First-principles data

Q: What does rev-vdW-DF2 give for solid C8H12O8Si (SMILES CC(=O)O[Si](OC(C)=O)(OC(C)=O)OC(C)=O) (crystalline molecular solid, P-421c symmetry, primitive-cell Z = 2) (remark: this method missed its lab check on differences between like compounds)?
A: The zero-point energy difference (gas − solid) is -5.5 kJ/mol.

Q: What does rev-vdW-DF2 give for Nb2Cl10(s) → Nb2Cl10(g) (crystalline molecular solid, C2/m symmetry, primitive-cell Z = 3) (remark: this method missed its lab check on differences between like compounds)?
A: The zero-point energy difference (gas − solid) is -2.5 kJ/mol.